DFT results

Task: estimate the rVV10 result for a two-dimensional (2D) nanosheet of VTe$_{4}$ (P4/nbm) (1-layer slab).
Answer: cleavage energy 0.4 J/m²